Calculated properties

compound; symmetry; system; method; remark; total energy per atom referenced to the zinc-blende (B3) structure [meV atom⁻¹]
rock-salt magnesium telluride; -; P3221 starting geometry; RPBE; doubtful: it includes the strain energy of another functional's geometry; 77.21
rock-salt ZnO; Fm-3m; -; DFT-PBE; doubtful: it includes the strain energy of another functional's geometry; 136.8
indium phosphide (InP); P6_3/mmc, hexagonal; -; revPBE; doubtful: it includes the strain energy of another functional's geometry; 328.5
zinc selenide (ZnSe); P4/nmm, tetragonal; -; r²SCAN+D3(BJ); -; 194.5
rock-salt boron phosphide; -; -; MACE-MPA-0 (machine-learned potential); -; 1021
NiAs-type beryllium sulfide; -; -; PET-OMAD-S+D3(BJ) (machine-learned potential); -; 406.0
wurtzite beryllium telluride; P6_3mc, hexagonal; -; GFN1-xTB (tight binding); -; 5.81
2H-aluminum phosphide; -; -; DFT-r2SCAN; -; 5.09
cadmium sulfide (CdS); P6_3/mmc, hexagonal; -; PET-OMAD-S (machine-learned potential); -; 131.7
gallium phosphide (GaP); R-3m, rhombohedral; -; DFT (LDA); doubtful: it includes the strain energy of another functional's geometry; 127.0
wurtzite InSb; P63mc; -; DFT-r2SCAN; doubtful: it includes the strain energy of another functional's geometry; 8.91
ZnS; P63/mmc; -; PET-MAD-S 1.6 (machine-learned potential); -; 328.2
beryllium selenide (BeSe); P6_3/mmc, hexagonal; -; DFT (LDA); -; 449.9
B8 aluminum arsenide; -; -; GFN1-xTB (tight binding); doubtful: it relaxed to a cell whose proportions differ from the given one's by over 8%; -40.69
wurtzite GaAs; P63mc; -; DFT-PBE; doubtful: it includes the strain energy of another functional's geometry; 12.48
aluminum antimonide (AlSb); Cmcm, orthorhombic; -; DFT (LDA); doubtful: it includes the strain energy of another functional's geometry; 193.6
6H-silicon carbide; P6_3mc, hexagonal; initial space group P63mc, form 2; WC; doubtful: it includes the strain energy of another functional's geometry; -0.89